First-principles data

At the DFT (PBEsol) level, NiAg3Cu4 (space group P2/m) (remark: without LO-TO splitting) shows a highest zone-center phonon frequency of 249 cm-1.
According to HSE06 hybrid DFT, Sr2IrInO6 (space group C2/m) (+1.5% equibiaxial strain in (001)) has a net magnetic moment of 0.20 μB/atom.
According to AM05, Cu3Ga2Sb (space group P4/mmm) has a theoretical band gap of 0.00 eV.
At the r2SCAN meta-GGA level, titanium carbide (space group P-6m2) shows a density of states within about 0.2 eV of the Fermi level of 0.169 states/eV per atom and a mean Fermi velocity of 2.572 10⁵ m/s.
At the r2SCAN meta-GGA level, Rb2K2MgBi2 (space group R-3m) (using the Rb2K2CdBi2 cell parameters) shows a mean distance to the nearest neighbour of 3.265 Å and a mean distance from the Mg site to its 2 nearest neighbours of 2.712 Å.
At the MS-B86bl level, Mg2GdPt9 (space group R-3m) shows a formation energy of -0.66 eV/atom.
According to r2SCAN meta-GGA, MoReTe4 (space group P-6m2) (remark: doubtful: the average over energy may be far from the value at the Fermi level itself, and can even change the other way) has a density of states within about 0.2 eV of the Fermi level of 0.315 states/eV per atom.
At the DFT (PBEsol) level, epsilon-nickel nitride (+3% equibiaxial strain in (10-10)) shows a density of states within about 0.2 eV of the Fermi level of 0.620 states/eV per atom, an energy relative to the unstrained cell of 15.81 meV/atom and a mean in-plane stress, positive in tension of 8.682 GPa.